First-principles data

β-Si3N4(0001) with 6.0 NH2 and 6.0 NH per nm², reaction N-H* + NiCp2 → N-Ni(C5H5)* + CpH (first ligand exchange), 1.50 nm² cell / r²SCAN+rVV10 (remark: a second program differs on some of this step's energies) / product-state bond length of the newly formed Ni–N bond 1.79 Å